DFT results

compound	case	method	remark	result
amorphous GaZnO_x (Ga/Zn = 1/2)	Ga atom (bonded to 4 O; 2.89 Å from the defect) at interstitial H (charge -1; as a hydroxyl; nearest metals Zn at 2.2 Å, Zn at 2.4 Å, Zn at 2.4 Å, Zn at 2.4 Å and Zn at 2.7 Å)	HSE06 on r2SCAN geometries	such values missed their lab check; a learned potential made the glass; metals trap two of the electrons, and in HSE06 such forms are almost never as stable as charge +1; includes a lasting rearrangement of the glass	quadrupole coupling C_Q of ⁷¹Ga 16.3 MHz
amorphous GaZnO_x (Ga/Zn = 2/1)	Ga atom (bonded to 5 O; 3.04 Å from the defect) at interstitial H (charge -1; as a hydroxyl; nearest metals Ga at 2.4 Å, Zn at 2.7 Å, Ga at 2.8 Å, Ga at 3.0 Å and Ga at 3.0 Å)	r2SCAN	such values missed their lab check; a learned potential made the glass; metals trap two of the electrons	quadrupole coupling C_Q of ⁷¹Ga -11.8 MHz; field-gradient asymmetry η 0.85
amorphous InGaO_x (In/Ga = 1/5)	Ga atom (bonded to 4 O; 3.71 Å from the defect) at an O vacancy (charge +2; the missing O was bonded to 1 In and 2 Ga; nearest metals Ga at 1.9 Å, In at 2.2 Å, Ga at 2.3 Å, Ga at 3.2 Å and Ga at 3.3 Å)	LAK on r2SCAN geometries	such values missed their lab check; a learned potential made the glass	quadrupole coupling C_Q of ⁷¹Ga -22.3 MHz
amorphous Ga2O3	Ga atom (bonded to 4 O; 2.84 Å from the defect) at interstitial H (charge -1; as H on metal; nearest metals Ga at 1.5 Å, Ga at 2.5 Å, Ga at 2.8 Å, Ga at 3.0 Å and Ga at 3.2 Å)	HSE06 on r2SCAN geometries	such values missed their lab check; a learned potential made the glass; usually not the lowest form at this charge; includes a lasting rearrangement of the glass	quadrupole coupling C_Q of ⁷¹Ga 14.6 MHz
amorphous In-Ga-Zn-O (In:Ga:Zn = 2:3:1)	Ga atom (bonded to 5 O; 2.39 Å from the defect) at interstitial H (charge +1; as a hydroxyl; nearest metals Ga at 2.4 Å, Ga at 2.5 Å, Ga at 2.9 Å, Ga at 2.9 Å and In at 3.4 Å)	HSE06 on r2SCAN geometries	such values missed their lab check; a learned potential made the glass	quadrupole coupling C_Q of ⁷¹Ga 25.5 MHz
amorphous In-Ga-Zn oxide (In:Ga:Zn = 3:1:1)	Ga atom (bonded to 4 O; 3.72 Å from the defect) at interstitial H (charge -1; as a hydroxyl; nearest metals Ga at 2.4 Å, In at 2.5 Å, In at 2.6 Å, Ga at 2.9 Å and In at 3.1 Å)	r2SCAN	such values missed their lab check; a learned potential made the glass; it may ionize in a larger cell; metals trap two of the electrons, and in HSE06 such forms are almost never as stable as charge +1; includes a lasting rearrangement of the glass	quadrupole coupling C_Q of ⁷¹Ga -21.5 MHz; field-gradient asymmetry η 0.50
amorphous GaZnO_x (Ga/Zn = 5/1)	Ga atom (bonded to 4 O at 1.83 to 1.87 Å) (the 2nd highest in coupling of 3 such), sample 4, generated by quenching, no defect introduced	HSE06 on r2SCAN geometries	such values missed their lab check; a learned potential made the glass	quadrupole coupling C_Q of ⁷¹Ga 13.1 MHz
amorphous GaZnO_x (Ga/Zn = 1/1)	Ga atom (bonded to 4 O at 1.82 to 1.92 Å), sample 5, generated by quenching, no defect introduced	HSE06 on r2SCAN geometries	such values missed their lab check; a learned potential made the glass	quadrupole coupling C_Q of ⁷¹Ga 13.3 MHz
amorphous In-Ga oxide (In:Ga = 1:2)	Ga atom (bonded to 5 O; 2.70 Å from the defect) at interstitial H (charge +1; as a hydroxyl; nearest metals Ga at 2.2 Å, Ga at 2.4 Å, Ga at 2.7 Å, Ga at 2.7 Å and Ga at 2.8 Å)	r2SCAN	such values missed their lab check; a learned potential made the glass; includes a lasting rearrangement of the glass	quadrupole coupling C_Q of ⁷¹Ga 28.7 MHz; field-gradient asymmetry η 0.84
amorphous In-Ga-Zn oxide (In:Ga:Zn = 1:4:1)	Ga atom (bonded to 4 O; 2.54 Å from the defect) at interstitial H (charge -1; as a hydroxyl; nearest metals Ga at 2.5 Å, Zn at 2.5 Å, Ga at 2.5 Å, Ga at 2.5 Å and Ga at 2.7 Å)	HSE06 on r2SCAN geometries	such values missed their lab check; a learned potential made the glass; metals trap two of the electrons, and in HSE06 such forms are almost never as stable as charge +1; includes a lasting rearrangement of the glass	quadrupole coupling C_Q of ⁷¹Ga 14.6 MHz
amorphous In-Ga-Zn-O (In:Ga:Zn = 4:1:1)	Ga atom (bonded to 4 O at 1.84 to 1.90 Å), sample 6, generated by quenching, no defect introduced	r2SCAN	such values missed their lab check; a learned potential made the glass	quadrupole coupling C_Q of ⁷¹Ga 17.9 MHz; field-gradient asymmetry η 0.71
amorphous In-Ga-Zn-O (In:Ga:Zn = 1:3:6)	Ga atom (bonded to 4 O; 3.87 Å from the defect) at interstitial H (charge -1; as H on metal; nearest metals Zn at 1.7 Å, Ga at 1.7 Å, Zn at 2.5 Å, Zn at 2.9 Å and Zn at 3.1 Å)	HSE06 on r2SCAN geometries	such values missed their lab check; a learned potential made the glass; usually not the lowest form at this charge	quadrupole coupling C_Q of ⁷¹Ga -19.0 MHz
amorphous In-Ga-Zn-O (In:Ga:Zn = 3:2:1)	Ga atom (bonded to 4 O; to 5 O without the defect; 2.15 Å from the defect) at an O vacancy (charge 0; the missing O was bonded to 1 In and 2 Ga; nearest metals Ga at 1.5 Å, In at 1.9 Å, Ga at 2.2 Å, Ga at 3.4 Å and Ga at 3.5 Å)	r2SCAN	such values missed their lab check; a learned potential made the glass	quadrupole coupling C_Q of ⁷¹Ga -10.8 MHz; field-gradient asymmetry η 0.26
amorphous In-Ga oxide (In:Ga = 2:1)	Ga atom (bonded to 4 O; 2.59 Å from the defect) at interstitial H (charge +1; as a hydroxyl; nearest metals Ga at 2.3 Å, In at 2.4 Å, Ga at 2.6 Å, In at 3.0 Å and In at 3.4 Å)	LAK on r2SCAN geometries	such values missed their lab check; a learned potential made the glass	quadrupole coupling C_Q of ⁷¹Ga 10.2 MHz
amorphous In-Ga-Zn-O (In:Ga:Zn = 1:2:1)	Ga atom (bonded to 4 O at 1.81 to 1.90 Å), sample 5, generated by quenching, no defect introduced	HSE06 on r2SCAN geometries	such values missed their lab check; a learned potential made the glass	quadrupole coupling C_Q of ⁷¹Ga 25.7 MHz
amorphous Ga-Zn oxide (Ga:Zn = 1:5)	Ga atom (bonded to 4 O at 1.84 to 1.88 Å), defect-free, quenched sample 4	HSE06 on r2SCAN geometries	such values missed their lab check; a learned potential made the glass	quadrupole coupling C_Q of ⁷¹Ga 7.8 MHz